Simulation summary

amorphous InGaZnO4 (cooled at 3 K/ps), In atom (with a share of the trapped electrons; neighbours O at 2.07, 2.12 and 2.13 Å; nearest metal In at 2.86 Å; 1.89 Å from the defect) at an O vacancy (charge 0; the missing O was bonded to 2 In and 2 Zn; nearest metals In at 1.9 Å, In at 1.9 Å, Zn at 2.2 Å, Zn at 2.3 Å and Ga at 3.4 Å); r²SCAN ΔSCF (remark: not checked against measurements; a learned potential made the glass); In 3d chemical shift in binding energy, referenced to the average of all In sites in the defect-free film -0.05 eV
splitting of an acac ligand from adsorbed Ru(acac)3, giving adsorbed Ru(acac)2 and co-adsorbed acac, on the ruthenium (101̄5) surface precovered with 4.1 CH₃ per square nanometre, 1.69 nm² cell, acac: acetylacetonate; optB88-vdW//rev-vdW-DF2 (remark: the same calculation in rev-vdW-DF2 missed its lab check on clean surfaces' barriers); E_a from the adsorbed reactant 0.27 eV; change in transition-state energy from the clean surface, with both energies relative to the gas 1.81 eV
a Si vacancy with added H near the interface of pseudomorphic Si0.75Ge0.25 on Si(001), 3.4 Å into the Si from interface 1; r²SCAN (remark: one site in one model; a nearby site is lower; a lower state of another sort isn't counted; not checked against measurements); binding energy (positive if bound) relative to interstitial H 6.8 Å into the Si (Fermi level at the VBM of Si0.75Ge0.25) 2.08 eV
gaseous Co(CO)(NO)(PMe3)⁻, doublet, anion of: carbonyl(nitrosyl)(trimethylphosphine)cobalt; ωB97X-D3(BJ); NO Hirshfeld spin population 1.32; Hirshfeld spin population on the PMe3 ligand 0.09
gas-phase proton-transfer ligand exchange between WOF₄ and (CH₃)₂NNH₂ forming WO(CH₃N(CH₃)NH)F₃ + HF; ωB97X-D3(BJ); interatomic distance R(H-F) of the newly created bond in the second product 0.93 Å; Mayer bond order between the newly bonded H and F atoms in the second product 0.97
hydroxylated anatase TiO₂(001) at a terminal OH coverage of 4.7 nm⁻², C atom (in C6H16N2Ti; bonded to 3 H and N; 2.3 Å above the adsorbate-free surface's top heavy atom) of the adsorbed product of the step O-H* + O-Ti(NEtMe)3* → (O)2Ti(NEtMe)2* + HNEtMe (earlier: Ti(NEtMe)4 binds at O-H and loses NEtMe as HNEtMe), 0.78 nm⁻² coverage; r²SCAN ΔSCF on r²SCAN+rVV10 geometries (remark: its lab check passed, but had no case like this; the real surface's full reconstruction is left out; the product may have lower forms); C 1s binding energy (referenced to the vacuum level of the adsorbate-free surface, calibrated to one measured line) 291.04 eV
H/Si(110) (H-capped everywhere but the reacting site), band of the bend of GeH bonded to three Si (2 modes per cell) at the reacting site before the step Cl* + H* → HCl(g) (at two top atoms that face each other across a trough (Ge-Cl and Ge-H)), 1.3 nm² supercell; PBEsol; mean harmonic wavenumber weighted by IR intensity 548 cm-1
exchange reaction MoF₆(g) + In(CH₃)₃(g) → Mo(CH₃)F₅(g) + In(CH₃)₂F(g); PW6B95-D3(BJ)//ωB97X-D3(BJ) (ωB97X-V for some structures) (remark: not checked against measurements); enthalpic barrier at 298 K from infinitely separated reactants along the singlet reaction path 18.6 kJ mol⁻¹
combined attack of HF and H₃O⁺ on a Zr(OH)F₂-OZr(OH)₃ cluster representing ZrO₂ with Zr–O bond rupture in aqueous medium, 1 M pre-complexed etchant, +3 explicit H2O, new metal-ligand bond forms first; LC-ωPBE-D3(BJ)/SMD//B3LYP-D4 (remark: this method missed its lab check; includes the metal's uptake of water; the metal may hold too few waters; forms with a further bridge, which can be much lower, were left out); free energy of the pre-reaction complex with respect to the isolated reactants at 25 °C -143.3 kJ mol⁻¹; Gibbs free energy of the first transition state (Zr-F bond formation) relative to the separated reactants at 25 °C -106.0 kJ mol⁻¹; ΔG of the first intermediate (bond unbroken, new non-aqua ligand on the metal) vs. separated reactants at 25 °C -172.6 kJ mol⁻¹; G(TS2, 2 H transfers) − G(separated reactants) at 25 °C -131.9 kJ mol⁻¹; ΔG(IM2) relative to isolated reactants (bond unbroken, new metal-bound group other than H₂O, T = 25 °C) -183.8 kJ mol⁻¹; Gibbs energy ΔG of the Zr–O bond-breaking transition state TS3 at 25 °C referenced to infinitely separated reactants -126.3 kJ mol⁻¹
wurtzite gallium nitride [P6₃mc, no. 186], B–P defect pair (B_Ga–P_N), charge +1, spin 1/2, about Cs symmetry, nucleus: Ga with 4 N at 1.93 to 2.00 Å, 4.37 Å from the atom with the most spin, mean of 2 alike; HSE06 (remark: this charge is never the stable one; the isotropic part lacks core polarization); ⁶⁹Ga isotropic hyperfine coupling -21.6 MHz; b(⁶⁹Ga) (axial hf term, A∥ = a + 2b) 2.61 MHz
lone Mg adatom on stepped Au(111) at the B step (triangular microfacet); transition-state theory on RPBE with r²SCAN+rVV10's prefactor (remark: the same calculation in r2SCAN+rVV10 missed its lab check on barriers); jump rate per path over the step edge to the lower terrace at 25 °C 1.5e+08 s⁻¹; jump rate per path over the step edge to the lower terrace at 100 °C 1.1e+09 s⁻¹; jump rate per path over the step edge to the lower terrace at 250 °C 1.1e+10 s⁻¹; jump rate per path over the step edge to the lower terrace at 400 °C 4e+10 s⁻¹
first intermediate in the aqueous cleavage of the Ti-O bond of Ti(OSiH3)2(OH)-OSiH3 (a cluster model of a silicate of Ti) by HF with H3O⁺, 3 further explicit waters, etchant at 1 mol/L, its parts already together, a path on which the metal first binds the new group; at this point: with the bond whole and a new group other than water on the metal; B3LYP-D4/C-PCM; Ti–O distance to the leaving group 1.971 Å; internuclear separation R(Ti–F) of the new bond 1.852 Å; angle between the newly formed bond and the leaving-group bond 162 degrees
initially bare Al(100), after adsorbing 6.3 S per nm², 1.27 nm² cell; r²SCAN+rVV10 (remark: a rebuilt layer, which a real surface needn't reach); number of back bonds broken in the simulation cell 8
alpha-SnO [P4/nmm], interstitial Si; DD-RSH-CAM (remark: an unsure finite-size correction; a lower state may be missing; a less sure level; a charge may not be stable; the host's gap may be too wide; this method missed its lab check); trap level E_t − E_v (2+/+) 0.45 eV; trap depth E_c − E_t (2+/+) 0.11 eV; trap level E_t − E_v (+/0) 0.45 eV; trap depth E_c − E_t (+/0) 0.11 eV
cluster of 2 niobium atoms on an octahedrally coordinated (1T) SnS₂ monolayer, lowest-energy configuration found, surface reaction allowed; PBEsol (remark: the same calculation in r2SCAN+rVV10 missed its lab check; it reacts with the surface, and a lower structure may well be missing); energy gain per atom on clustering of isolated adatoms (positive if clustering is favorable) 0.69 eV; formation energy per atom relative to the bulk metal 0.16 eV
iridium oxide [P4₂/mnm, no. 136], interstitial Au atom (Auᵢ); PBEsol on r²SCAN geometries (remark: not checked against measurements); dissolution energy of Au, referenced to bulk Au 7.14 eV